Task: estimate the Boltzmann equation in r2SCAN+U result for rhombohedral nickel titanium oxide (R3c, rhombohedral) (remark: without scattering by spins).
Answer: r2SCAN+U Boltzmann-transport phonon thermal conductivity anisotropy factor (highest/lowest direction) at T = 300 K 1.01, smallest principal value of the lattice thermal conductivity tensor at 300 K from the Boltzmann transport equation with r²SCAN+U 13.29 W/(m·K) and mean phonon thermal conductivity κph at 300 K calculated using r2SCAN with a Hubbard U correction 13.32 W/(m·K)

Q: What does DD-r2SCANH with spin-orbit coupling give for tetragonal MgCd2ZnSe4 (I-4, tetragonal)?
A: The lowest direct band-to-band transition energy minus band gap in DD-r2SCANH is 0.00 eV.

Task: estimate the r2SCAN meta-GGA result for rhombohedral CuSbS3 (R-3, rhombohedral).
Answer: r2SCAN electronic dielectric constant 11.65

Task: estimate the r2SCAN+rVV10 result for a monoclinic Au2InTe3(33-1) slab (Cc, monoclinic).
Answer: E_surf 0.36 J m⁻²

Q: What does r2SCAN meta-GGA give for tetragonal CaGa2Al2 (I4/mmm, tetragonal)?
A: The incompressibility is 66 GPa.

Task: estimate the DFT (PBEsol) result for monoclinic In3Se2S2 (C2/m, monoclinic).
Answer: enthalpy of formation -0.53 eV atom⁻¹

Task: estimate the r2SCAN meta-GGA result for rhombohedral La8RhIr4 (R-3m, rhombohedral) (remark: the magnetic order is undecided).
Answer: magnetic moment 0.04 Bohr magnetons per atom

Q: What does r2SCAN meta-GGA give for a monoclinic hafnium fluoride(31-1) slab (C2/c, monoclinic)?
A: The IP is 10.37 eV.